Simulation summary

V3Mo2Cr4 [P-3m1], at 5 GPa by BEEF-vdW => atomic volume 12.8 A^3/atom
ScHfNi4Si2 [Amm2] by PBEsol => θ_D from elastic constants 460.7 K
Y4Ni3Pt [P4/mmm] by MACE-MPA-0 (machine-learned potential) => atomic volume 20.1 A^3/atom
Ti5Zr [Amm2] by vdW-DF2 => calculated electronic band gap 0.00 eV
RhPd4Zn5 [P4/mmm] by LDA (remark: doubtful: it includes the strain energy of another functional's geometry) => formation enthalpy -0.53 eV per atom
FeZnPb2O6 [R3], +3% uniaxial strain along [0001] by PBEsol (remark: doubtful) => atomic volume 12.6 A^3/atom
Y3RuGa3Ge2 [P-62m] by HSE06 => calculated electronic band gap 0.00 eV
CaFeGe2 [Cmcm] by mBEEF => DOS within ~0.2 eV of E_F 0.550 states/eV per atom, largest atomic spin magnetic moment 2.192 Bohr magnetons
Sb2S7 [P-1], -2% biaxial strain in the (001) plane by PBE0 => calculated E_g (direct) 2.659 eV
Ge3TeSSe4 [P3m1], on the lattice of Pt3TeSSe4 by r²SCAN+D3(BJ) => reflectivity at 589 nm 61.88 %, 589 nm refractive index 2.677, absorption index k at 589 nm 3.817, 193 nm refractive index 1.073, absorption index k at 193 nm 2.293
NbRuAl [Amm2] by PBEsol => atomic volume 15.3 A^3/atom
C26H34N4 [P-1], at 1 GPa by PBE0 => calculated electronic band gap 3.04 eV
Li3In [I4/mmm] by r2SCAN (remark: doubtful) => atomic volume 18.3 A^3/atom
La2YSnSb [Pmc21] by PET-MAD-S 1.6 (machine-learned potential) => shear modulus (VRH average) 27.08 GPa, Hill-averaged Young's modulus 69.05 GPa, ν_H 0.275, aggregate compressional wave velocity V_P 3.733 km s⁻¹, transverse elastic wave velocity in the polycrystal 2.080 km s⁻¹, θ_D from elastic constants 216.7 K
KScTe2 [P63/mmc] by PBEsol (remark: doubtful) => one-third of the trace of the high-frequency dielectric tensor 8.682, directionally averaged long-wavelength refractive index 2.946
Nb3Si5C8 [P3m1], at 8 GPa by HSE06 => DOS within ~0.4 eV of E_F 0.251 states/eV per atom